Simulation summary

| Compound | Space group | System | Method | Remark | Result |
|---|---|---|---|---|---|
| ordered Sn$_{0.2}$Si$_{0.8}$C | I$\bar{4}$m2 | +3% isotropic strain within the (100) plane | GFN1-xTB (tight binding) | - | energy relative to the unstrained cell 27.55 meV/atom; mean in-plane stress, positive in tension 12.06 GPa |
| W3MoTe8 | P-6m2 | +1.2% uniaxial strain along [11-20] | DFT-PBEsol | doubtful | hole mass (harmonic mean over directions) 1.371 m_e |
| TlIn$_3$N$_4$ | P3m1 | - | SevenNet-0 (machine-learned potential) | - | bulk modulus 106 GPa |
| AlB$_7$As$_8$ | Fmm2 | - | rev-vdW-DF2 | - | calculated smallest direct gap 0.662 eV |
| Nb$_2$AlC MAX phase | P6$_3$/mmc | - | DFT-PBEsol | - | formation energy -0.60 eV per atom |
| PbGeO$_2$ | Cm | P = 0.5 GPa | rev-vdW-DF2 | - | hole mass (harmonic mean over directions) 3.116 m_e |
| MgScGaO$_4$ | Imma | - | DFT-PBEsol | - | bulk modulus 162 GPa |
| ordered WS$_{1.5}$Se$_{0.5}$ | - | two-dimensional crystal, +4% in-plane biaxial strain | MS2 | doubtful | ionization potential 5.67 eV |